rhombohedral Ga<sub>2</sub>Se<sub>2</sub>Te (space group R3m, No. 160) was studied in optB88-vdW, where its formation energy from the elements equals -0.35 eV per atom.
Within SCAN, trigonal SiAl<sub>2</sub> (space group P-3m1, No. 164) is found to have a formation energy from the elements of 0.18 eV per atom.
Within PBEsol, orthorhombic ordered Mg<sub>0.5</sub>Hg<sub>0.25</sub>Zn<sub>0.25</sub>O (space group Imm2, No. 44) (remark: doubtful: it includes the strain energy of another functional's geometry) is found to have a formation energy from the elements of -1.59 eV per atom.
trigonal CoCuSbP (space group P3m1, No. 156) was studied in LDA, where its formation energy from the elements equals -0.09 eV per atom.
trigonal Ga<sub>3</sub>Al<sub>3</sub>N<sub>5</sub>P (space group P3m1, No. 156) was studied in LDA (remark: doubtful: it includes the strain energy of another functional's geometry), where its formation energy from the elements equals -0.97 eV per atom.
Within LAK, trigonal HfTaCN (space group P3m1, No. 156) (remark: doubtful: it includes the strain energy of another functional's geometry) is found to have a formation energy from the elements of -1.13 eV per atom.
monoclinic KFe<sub>2</sub>O<sub>3</sub> (potassium iron oxide) (space group C2/m, No. 12) was studied in PBE+U, where its formation energy from the elements equals -1.57 eV per atom.
tetragonal LiBiO<sub>2</sub> (lithium bismuth oxide) (space group P4mm, No. 99) was studied in PBE+D3(BJ), where its formation energy from the elements equals -1.52 eV per atom.
Within r2SCAN, HfWNb2N4 (space group P2/m) (remark: doubtful: it includes the strain energy of another functional's geometry) is found to have a formation energy from the elements of -1.02 eV per atom.
trigonal Rb<sub>4</sub>SnPtBr<sub>12</sub> (rubidium tin platinum bromide) (space group P-3m1, No. 164) was studied in PBE, where its formation energy from the elements equals -1.21 eV per atom.
Within PBE, ScTaSe2Te2 (space group P3m1) (remark: doubtful: it includes the strain energy of another functional's geometry) is found to have a formation energy from the elements of -0.77 eV per atom.
Within WC, trigonal ordered Cd<sub>0.5</sub>Zn<sub>0.5</sub>S<sub>0.5</sub>Se<sub>0.5</sub> (space group P3m1, No. 156) is found to have a formation energy from the elements of -0.66 eV per atom.
rhombohedral Hf<sub>2</sub>Zr<sub>2</sub>C<sub>3</sub>N (space group R3m, No. 160) was studied in PBEsol (remark: doubtful: it includes the strain energy of another functional's geometry), where its formation energy from the elements equals -1.25 eV per atom.
Within PBE+U, tetragonal HgV<sub>2</sub>O<sub>4</sub> (mercury vanadium oxide) (space group I4<sub>1</sub>/a, No. 88) is found to have a formation energy from the elements of -1.98 eV per atom.
cubic cesium zinc trifluoride (space group Pm-3m, No. 221) was studied in PET-MAD-S 1.6 (machine-learned potential), where its formation energy from the elements equals -2.77 eV per atom.
Within RPBE, 4H-zinc selenide (remark: doubtful: it includes the strain energy of another functional's geometry) is found to have a formation energy from the elements of -0.65 eV per atom. As measured, ZnSe (F-43m) has a formation enthalpy of -163 kJ/mol, or -0.8447 eV/atom (298 K).
orthorhombic PbGeO<sub>4</sub> (space group Cmmm, No. 65) was studied in SevenNet-0+D3(BJ) (machine-learned potential), where its formation energy from the elements equals -1.25 eV per atom.
Within PET-MAD-S 1.6 (machine-learned potential), tetragonal Li<sub>4</sub>SrSe<sub>2</sub>I<sub>2</sub> (space group P4/mmm, No. 123) is found to have a formation energy from the elements of -1.57 eV per atom.
Within PBE+D3(BJ), orthorhombic PbHgO<sub>2</sub> (lead mercury oxide) (space group Pmma, No. 51) is found to have a formation energy from the elements of -0.60 eV per atom.
Within PBE, trigonal intermetallic Co<sub>2</sub>Ag<sub>3</sub>Cu<sub>11</sub> (space group P3m1, No. 156) (remark: doubtful: it includes the strain energy of another functional's geometry) is found to have a formation energy from the elements of 0.24 eV per atom.
LaYAl2O6 (space group R32) was studied in PBE, where its formation energy from the elements equals -3.25 eV per atom.
trigonal SrHg<sub>2</sub>SnO<sub>5</sub> (strontium mercury tin oxide) (space group P3m1, No. 156) was studied in LAK (remark: doubtful: it includes the strain energy of another functional's geometry), where its formation energy from the elements equals -1.05 eV per atom.
Within PBEsol, tetragonal ordered CsSn<sub>0.5</sub>Ge<sub>0.5</sub>Br<sub>3</sub> (space group P4/mmm, No. 123) is found to have a formation energy from the elements of -1.29 eV per atom.
Within PBEsol, W3AlC2 (space group P63/mmc) is found to have a formation energy from the elements of 0.09 eV per atom.